{"formula": "W2CaB6", "sg": "Immm", "xc": "r2SCAN meta-GGA", "ε″ (interband, 0.5 eV)": 44, "ε″ (interband, 0.75 eV)": 38, "ε″ (interband, 1 eV)": 25, "ε″ (interband, 1.25 eV)": 18, "ε″ (interband, 1.5 eV)": 16, "ε″ (interband, 2 eV)": 15}